Simulation summary

Ba2NbMoO6 (Fm-3m), at 20 GPa by AM05 (remark: not the ground state; doubtful: the k-mesh, or the interpolation on it, may be too coarse) => electronic DOS in a window of about ±0.2 eV centered on the Fermi energy 0.305 states/eV per atom
VNb2TaSi4 (Pmmm), at 12 GPa by PBEsol => electronic DOS in a window of about ±0.2 eV centered on the Fermi energy 0.551 states/eV per atom
2H-niobium disulfide, +1% axial strain in the [11-20] direction by r2SCAN+rVV10 => electronic DOS in a window of about ±0.2 eV centered on the Fermi energy 0.893 states/eV per atom
TiTa2NiSi4 (Pm) by HSE06 => electronic DOS in a window of about ±0.2 eV centered on the Fermi energy 0.223 states/eV per atom
Co4NiRu3 (Pm) by SOGGA => electronic DOS in a window of about ±0.2 eV centered on the Fermi energy 1.399 states/eV per atom, DOS spin polarization near E_F -15.52 %, highest spin magnetic moment among all atomic sites 1.276 Bohr magnetons
AlSb5Y4 (I4/m), same cell size and shape as Y4ScSb5 by mBEEF => electronic DOS in a window of about ±0.2 eV centered on the Fermi energy 0.277 states/eV per atom
CoFe2Pd3 (P2/m) by PBEsol => electronic DOS in a window of about ±0.2 eV centered on the Fermi energy 0.863 states/eV per atom, DOS spin polarization near E_F -67.12 %, highest spin magnetic moment among all atomic sites 2.922 Bohr magnetons
EuCa6 (R-3), +1.2% biaxial strain in the (0001) plane by PBEsol (remark: doubtful: the average over energy may be far from the value at the Fermi level itself, and can even change the other way) => electronic DOS in a window of about ±0.2 eV centered on the Fermi energy 1.414 states/eV per atom